transition-state theory on r2SCAN-D4//PBE0-D3(BJ) predicts that the gas-phase reaction PH2(OMe) → PH3 + HCHO (remark: not checked against measurements) has a log10 k∞ (s⁻¹) at 200 °C of -18.8, a log10 k∞ (s⁻¹) at 300 °C of -13.2 and a log10 k∞ (s⁻¹) at 400 °C of -9.3.

transition-state theory on PBE0-D3(BJ) predicts that the gas-phase reaction Ti(OMe)3(OiPr) → Ti(OH)(OMe)3 + propene (remark: not checked against measurements) has a log10 k∞ (s⁻¹) at 200 °C of -14.0, a log10 k∞ (s⁻¹) at 300 °C of -9.2 and a log10 k∞ (s⁻¹) at 400 °C of -5.7.

transition-state theory on r2SCAN-D4//PBE0-D3(BJ) predicts that the gas-phase reaction GaH2(OiPr) → GaH2(OH) + propene (remark: not checked against measurements) has a log10 k∞ (s⁻¹) at 200 °C of -12.5, a log10 k∞ (s⁻¹) at 300 °C of -7.8 and a log10 k∞ (s⁻¹) at 400 °C of -4.6.

transition-state theory on PBE0-D3(BJ) gives the gas-phase reaction SbH2F → SbH + HF (remark: not checked against measurements; the products need a change of spin) a log10 k∞ (s⁻¹) at 200 °C of -10.6, a log10 k∞ (s⁻¹) at 300 °C of -6.4 and a log10 k∞ (s⁻¹) at 400 °C of -3.4.

transition-state theory on ωB97M(2)//PBE0-D3(BJ) predicts that the gas-phase reaction Hf(NMe2)3(NEt2) → HfH(NMe2)3 + EtN=CHMe (remark: not checked against measurements; the saddle lies below the separated products) has a log10 k∞ (s⁻¹) at 200 °C of -5.0, a log10 k∞ (s⁻¹) at 300 °C of -1.8 and a log10 k∞ (s⁻¹) at 400 °C of 0.4.

transition-state theory on CCSD(T)//PBE0-D3(BJ) predicts that the gas-phase reaction Ti(nPr)(NMe2)3 → TiH(NMe2)3 + propene (remark: not checked against measurements) has a log10 k∞ (s⁻¹) at 200 °C of -3.2, a log10 k∞ (s⁻¹) at 300 °C of -0.4 and a log10 k∞ (s⁻¹) at 400 °C of 1.6.

transition-state theory on PBE0-D3(BJ) predicts that the gas-phase reaction GeMe3(OEt) → GeMe3(OH) + C2H4 (remark: not checked against measurements) has a log10 k∞ (s⁻¹) at 200 °C of -15.2, a log10 k∞ (s⁻¹) at 300 °C of -10.1 and a log10 k∞ (s⁻¹) at 400 °C of -6.6.

transition-state theory on PBE0-D3(BJ) predicts that the gas-phase reaction GeCl3(OEt) → GeCl3(OH) + C2H4 (remark: not checked against measurements) has a log10 k∞ (s⁻¹) at 200 °C of -13.0, a log10 k∞ (s⁻¹) at 300 °C of -8.2 and a log10 k∞ (s⁻¹) at 400 °C of -4.9.

transition-state theory on CCSD(T)//PBE0-D3(BJ) gives the gas-phase reaction Be(NEt2)2 → BeH(NEt2) + EtN=CHMe (remark: not checked against measurements; the saddle lies below the separated products) a log10 k∞ (s⁻¹) at 200 °C of -5.4, a log10 k∞ (s⁻¹) at 300 °C of -2.2 and a log10 k∞ (s⁻¹) at 400 °C of 0.1.

transition-state theory on PBE0-D3(BJ) gives the gas-phase reaction Nb(NtBu)H(NEt2)2 → Nb(NtBu)(NEt2) + HNEt2 (remark: not checked against measurements; the saddle lies below the separated products; a ground state's spin is unsure; the products need a change of spin) a log10 k∞ (s⁻¹) at 200 °C of -11.7, a log10 k∞ (s⁻¹) at 300 °C of -6.3 and a log10 k∞ (s⁻¹) at 400 °C of -3.4.

transition-state theory on PBE0-D3(BJ) predicts that the gas-phase reaction Ta(NEt)(OtBu)3 → Ta(NEt)(OH)(OtBu)2 + Me2C=CH2 (remark: not checked against measurements) has a log10 k∞ (s⁻¹) at 200 °C of -11.8, a log10 k∞ (s⁻¹) at 300 °C of -7.3 and a log10 k∞ (s⁻¹) at 400 °C of -4.1.

transition-state theory on ωB97M-V//PBE0-D3(BJ) gives the gas-phase reaction GeMe3(OiPr) → GeMe3(OH) + propene (remark: not checked against measurements) a log10 k∞ (s⁻¹) at 200 °C of -15.2, a log10 k∞ (s⁻¹) at 300 °C of -10.1 and a log10 k∞ (s⁻¹) at 400 °C of -6.5.

transition-state theory on ωB97M(2)//PBE0-D3(BJ) predicts that the gas-phase reaction SiH2(NMe2)2 → SiH(NMe2) + HNMe2 (remark: not checked against measurements) has a log10 k∞ (s⁻¹) at 200 °C of -18.3, a log10 k∞ (s⁻¹) at 300 °C of -12.7 and a log10 k∞ (s⁻¹) at 400 °C of -8.8.

transition-state theory on PBE0-D3(BJ) gives the gas-phase reaction AlH2(OiPr) → AlH + iPrOH (remark: not checked against measurements) a log10 k∞ (s⁻¹) at 200 °C of -17.6, a log10 k∞ (s⁻¹) at 300 °C of -12.1 and a log10 k∞ (s⁻¹) at 400 °C of -8.3.

transition-state theory on r2SCAN-D4//PBE0-D3(BJ) gives the gas-phase reaction GeH3(NiPr2) → GeH4 + iPrN=CMe2 (remark: not checked against measurements) a log10 k∞ (s⁻¹) at 200 °C of -18.1, a log10 k∞ (s⁻¹) at 300 °C of -12.6 and a log10 k∞ (s⁻¹) at 400 °C of -8.7.

transition-state theory on CCSD(T)//PBE0-D3(BJ) gives the gas-phase reaction SiH3(OCH2CF3) → SiH2 + CF3CH2OH (remark: not checked against measurements) a log10 k∞ (s⁻¹) at 200 °C of -22.8, a log10 k∞ (s⁻¹) at 300 °C of -16.4 and a log10 k∞ (s⁻¹) at 400 °C of -11.9.